Simulation summary

| Crystal | Symmetry | Method | θD from the mean sound velocity [K] |
|---|---|---|---|
| ordered Cs₁.₅Rb₀.₅Se | P-4m2 | GGA-PBEsol | 112.2 |
| GaAl₂P₂Sb | I-4m2 | GGA-PBEsol | 379.4 |
| Ge2MnTe4 | C2/m | MACE-MPA-0 (machine-learned potential) | 152.7 |
| Zn3Ga2O6 | R3m | GGA-PBEsol | 434.4 |
| Cu₂NiI₄ | I-42m | MACE-MPA-0 (machine-learned potential) | 137.9 |
| RbNaCdSe₂ | I-4m2 | GGA-PBEsol | 162.1 |
| MnCo₂In | Fm-3m | GGA-PBEsol | 392.9 |
| RbIBr2 | R-3m | PBEsol+D4 | 113.3 |